DFT results

bixbyite indium oxide, Ga substituting for In neighboring Ga substituting for In by HSE06 (remark: shallow levels aren't counted) => highest stable charge state 1 e, minimum stable charge 0 e
diamond-cubic Ge (Fd-3m), Ge vacancy by HSE06 (remark: shallow levels aren't counted) => highest stable charge state 0 e, minimum stable charge -4 e
zirconium silicate (ZrSiO4) (I4_1/amd, no. 141), Y substituting for Zr neighboring F substituting for O by HSE06 (remark: shallow levels aren't counted) => highest stable charge state 1 e
silicon (Si), substitutional Pt dopant neighboring a substitutional Ga dopant by HSE06 (remark: shallow levels aren't counted) => highest stable charge state 1 e, minimum stable charge -1 e
4H-SiC (P63mc), Sc on Si's site next to Sc on Si's site by HSE06 (remark: shallow levels aren't counted) => highest stable charge state 0 e, minimum stable charge -2 e
m-zirconia, Ga substituting for Zr by HSE06 (remark: the host may rearrange around Ga_Zr(+2); shallow levels aren't counted) => highest stable charge state 2 e
monoclinic gallium oxide, Ca substituting for Ga neighboring Al substituting for Ga by HSE06 (remark: shallow levels aren't counted) => highest stable charge state 1 e, minimum stable charge -1 e
alpha-alumina, Zn substituting for Al neighboring Ca substituting for Al by HSE06 (remark: the host may rearrange around Ca_Al–Zn_Al(+2); shallow levels aren't counted) => highest stable charge state 2 e
aluminum nitride (AlN), N vacancy neighboring S substituting for N by HSE06 (remark: S_N–v_N(+4) may not be converged; shallow levels aren't counted) => highest stable charge state 4 e
baddeleyite-type hafnium oxide, W substituting for Hf neighboring Mg substituting for Hf by HSE06 (remark: the host may rearrange around Mg_Hf–W_Hf(+2); shallow levels aren't counted) => highest stable charge state 2 e
magnesium oxide (MgO), Ti substituting for Mg neighboring Sc substituting for Mg by HSE06 (remark: shallow levels aren't counted) => highest stable charge state 3 e, minimum stable charge 0 e
HZO (HfZrO4) (Pc, no. 7), Ti substituting for Hf neighboring Ga substituting for Hf, ordered arrangement of the alloy atoms by HSE06 (remark: the host may rearrange around Ga_Hf–Ti_Hf(+2); shallow levels aren't counted) => highest stable charge state 2 e